Calculated properties

Compound & Space group & System & Method & Calculated smallest direct gap [eV] \\
\hline
Bi2SSeTe & R3m & - & DFT (LDA) & 0.210 \\
Bi$_{2}$Sb$_{2}$Se$_{3}$Te$_{3}$ & Cm, monoclinic & -3% [010] uniaxial strain & LAK & 0.325 \\